Computed values

beta-In2CdSe4 in I-4 | a model fitted to full electron-phonon transport (PBEsol, on bands fitted to HSE06's, with spin-orbit coupling) | peak directionally averaged thermoelectric power factor for holes, predicted by a model fit to full matrix elements 6.0 μW/(cm K²)
BiMoO4 (bismuth molybdenum oxide) in Pnna | vdW-DF3-opt2 (remark: the magnetic order is undecided) | maximum local magnetic moment 0.28 Bohr magnetons | magnetization 0.00 T | absolute spin polarisation at the Fermi level 0.00 % | energy change from FM to the most stable non-FM ordering -4 meV per magnetic atom
CdZn2Se3 in Imm2 | r2SCAN+rVV10 | enthalpy of formation -0.8 eV per atom
Sr4Ti3O10 (strontium titanium oxide) in I4/mmm | r2SCAN+U+rVV10 | volume per atom 13 Å3/atom
MgHf3N4 (magnesium hafnium nitride) in Pm-3m | DFT (r2SCAN) | r²SCAN fraction of the positive part of CTE(300 K) compensated by modes with γi < 0 0.00 % | mean linear thermal expansion coefficient at 300 K within the full quasi-harmonic approximation (r2SCAN) 6.6 ppm/K
InTe5 (indium telluride) in Cm, (10-1)-oriented surface | r2SCAN+rVV10 | specific surface energy 0.4 J/m2
Sr5Ta4O15 in P-3m1 | r2SCANh, of the electrons alone, at long wavelengths | linear birefringence 0.093 | refractive index (RI) 2.010
TiCaGeO5 in C2/c | hybrid DFT (HSE06) | magnetization M 0.0 μB per atom
CsBa2Ta3O10 (cesium barium tantalum oxide) in P4/mmm | r2SCANh (remark: without LO-TO splitting) | maximum zone-center phonon frequency (no LO-TO splitting) 965 1/cm
intermetallic Tb2Ni2In in Cmmm | DFT (r2SCAN) | enthalpy of formation -0.6 eV per atom
ordered MgSn0.5Si0.5As2 in I-4 | DFT (r2SCAN) | calculated lowest direct bandgap 1.55 eV
TiSnO4 in P-421m | hybrid DFT (HSE06) | calculated lowest direct bandgap 3.53 eV | calculated band gap with SOC 3.53 eV | mass density 5.72 g cm⁻³ | formation energy ΔEcp relative to the most competing phases 52 meV/atom